When an O atom (bonded to 3 In and 1 Ga; 3.78 Å from the defect) at an O vacancy (charge +2; the missing O was bonded to 3 In; nearest metals In at 2.3 Å, In at 2.4 Å, In at 2.5 Å, In at 2.8 Å and Ga at 3.7 Å) in amorphous indium gallium oxide with an atomic In:Ga ratio of 3:1 is calculated with r2SCAN (remark: such values missed their lab check; a learned potential made the glass), the ¹⁷O quadrupolar coupling constant C_Q is 1.45 MHz and the electric-field-gradient (EFG) asymmetry η is 0.49.
When Cr adatom on free-standing DV-graphene with 4 rim C atoms exchanged for N (relaxed adsorbed position, 70 atoms per periodic cell of the sheet) is calculated with r2SCAN+rVV10, the work function on the adatom side of the sheet is 4.12 eV.